{"compound": "BN", "space_group": "F-43m", "system": "La on B's site", "method": "r²SCAN", "r_min(La–N), charge state q = +2 [Å]": 1.87, "off-centre displacement of the La atom at charge +2 [Å]": 0.32, "r_min(La–N), charge state q = +1 [Å]": 1.95, "off-centre displacement of the La atom at charge +1 [Å]": 0.19, "r_min(La–N), charge state q = 0 [Å]": 2.02, "off-centre displacement of the La atom at charge 0 [Å]": 0.02}